Calculated properties

PET-OMat-S (machine-learned potential) gives NaTl-type LiAl (under 5 GPa) a V/N of 14.6 Å³/atom.

r²SCAN gives Si1 Sn1 (space group Pm-3m) a V/N of 20.9 Å³/atom.

GGA-PBEsol gives Al2 N5 Sc2 Y1 (space group R3m) (R3m ordered phase, 20% dissimilar pairs) a V/N of 10.6 Å³/atom.

GGA-PBE predicts that Al1 Cu2 In1 O4 (space group P-3m1) (uniaxial strain ∥ [1-100]: +2.4%) has a V/N of 12.3 Å³/atom.